Calculated properties

MoNi8 (I4/mmm) was studied in GGA-PBEsol, where its net magnetic moment μ equals 0.0 μ_B/atom. Within r2SCAN meta-GGA, Y₃IrGa₃ (Cmcm) is found to have a formation energy of -0.8 eV/atom.